Calculated properties

When tetragonal Ag2KPS4 (I-42m, No. 121) ((100) biaxial strain, ε = +3%) is calculated with GLLB-SC, the effective mass of electrons is 0.26 m0.
We ran DFT (LDA) on tetragonal AlIn2P2As (I-4m2, No. 119) and found that its effective mass of electrons is 0.08 m0.
When tetragonal Zr2YKO6 (P4/mmm, No. 123) is calculated with DFT-r2SCAN, the effective mass of electrons is 0.55 m0.
When CsO (Immm) (+1% uniaxial strain along [001]) is calculated with GLLB-SC, the effective mass of electrons is 0.75 m0.
When HfSnS2Se2 (C2) is calculated with PW91, the effective mass of electrons is 0.61 m0.
We ran DFT-PBEsol on trigonal ZnCdMgSe3 (P3m1, No. 156) and found that its effective mass of electrons is 0.10 m0.
We ran DFT-PBE on trigonal ScGa2B3N6 (P3m1, No. 156) and found that its effective mass of electrons is 1.50 m0.
When Al3GaSb2As2 (Cmm2) (+2.4% biaxial strain in the (001) plane) is calculated with DFT-PBEsol (remark: doubtful), the effective mass of electrons is 0.12 m0.